bare InP(110), Cl atom (bonded to In of the surface) of reacted Cl2 (split into Cl (on In) and Cl (on P)), coverage 0.68 per nm² | HSE06 ΔSCF on r²SCAN+rVV10 geometries (remark: not checked against measurements; other products may be lower) | core-level Cl 2p3/2 binding-energy shift (relative to Cl bonded to Cl in gaseous Cl2) -5.43 eV
(2×2)-O_hcp/Ru(0001) at θ_O = 0.25, Cl atom (in ClHSi; bonded to Si, and to Ru of the surface) of reacted SiH2Cl2 (split into ClHSi (on O and Ru), H (on Ru) and Cl (on Ru)), θ = 0.99 nm⁻² | RPBE ΔSCF on r²SCAN+rVV10 geometries (remark: not checked against measurements; other products may be lower) | core-level Cl 2p3/2 binding-energy shift (relative to Cl bonded to Si in gaseous SiH2Cl2, after adding the adsorbate-free surface's work function) -2.49 eV
a-SiO2 with OH coverage of 4.1 nm⁻², Cl atom (in Cl4Si2; bonded to Si; one of 4 alike) of the adsorbed product of the step O-H* + O-Si(SiCl3)Cl2* → (O)2Si(SiCl3)Cl* + HCl (earlier: Si2Cl6 binds at O-H and loses Cl as HCl; SiCl3 = trichlorosilyl), θ = 0.69 nm⁻² | r²SCAN ΔSCF on r²SCAN+rVV10 geometries (remark: not checked against measurements; one small patch, and a learned potential made the glass; the surface is metastable, as it has a lower form; the product may have lower forms) | core-level Cl 2p3/2 binding-energy shift (relative to Cl bonded to Si in gaseous Si2Cl6) -0.72 eV | initial-state part of the Cl 2p3/2 shift (relative to Cl bonded to Si in gaseous Si2Cl6) -0.21 eV | final-state (screening) part of the Cl 2p3/2 shift (relative to Cl bonded to Si in gaseous Si2Cl6) -0.51 eV
hydroxylated MgO(111) surface with 13.1 bridging OH groups per nm², Cl atom (in Cl3Hf; bonded to Hf; accepting an H bond from O; one of 3 alike) of the adsorbed product of the step O-H* + HfCl4 → O-HfCl3* + HCl, θ = 1.09 nm⁻² | PBEsol ΔSCF on r²SCAN+rVV10 geometries (remark: not checked against measurements; the product may have lower forms) | core-level Cl 2p3/2 binding-energy shift (relative to Cl bonded to Hf in gaseous HfCl4) -4.76 eV
clean Al(111) surface, Cl atom (bonded to B) of intact adsorbed BCl3, θ = 0.91 nm⁻² | PBEsol ΔSCF on r²SCAN+rVV10 geometries (remark: not checked against measurements) | core-level Cl 2p3/2 binding-energy shift (relative to Cl bonded to B in gaseous BCl3, after adding the adsorbate-free surface's work function) -3.49 eV
bare RuAl(110), Cl atom (bonded to Al and 2 Ru of the surface; one of 2 alike) of reacted WCl5 (split into Cl3W (on Al and Ru) and 2 × Cl (on Al and Ru)), coverage 1.00 per nm² | PBEsol ΔSCF on r²SCAN+rVV10 geometries (remark: not checked against measurements; other products may be lower) | core-level Cl 2p3/2 binding-energy shift (relative to Cl bonded to H in gaseous HCl, after adding the adsorbate-free surface's work function) -3.60 eV
clean Si(100)-p(2×2) with buckled dimers, Cl atom (in Cl2MoO; bonded to Mo; Cl-Mo 2.32 Å) of reacted MoOCl4 (split into Cl2MoO (on Si) and 2 × Cl (on Si)), θ = 0.85 nm⁻² | r²SCAN ΔSCF on r²SCAN+rVV10 geometries (remark: not checked against measurements; other products may be lower; less sure, as electrons probably drifted into a level that the hole pulls down) | core-level Cl 2p3/2 binding-energy shift (relative to Cl bonded to Mo in gaseous MoOCl4) -1.52 eV | final-state (screening) part of the Cl 2p3/2 shift (relative to Cl bonded to Mo in gaseous MoOCl4) -1.91 eV
clean W(110) surface, Cl atom (in ClMo; bonded to Mo, and to 2 W of the surface) of the adsorbed product of the step MoCl3* → MoCl2* + Cl* (earlier: MoCl5 dissociates at its bond to Cl, then the fragment gives Cl to the face), θ = 0.88 nm⁻² | RPBE ΔSCF on r²SCAN+rVV10 geometries (remark: not checked against measurements; one Cl had left the Mo atom beforehand, which the equation doesn't show; the product may have lower forms) | core-level Cl 2p3/2 binding-energy shift (relative to Cl bonded to H in gaseous HCl, after adding the adsorbate-free surface's work function) -3.86 eV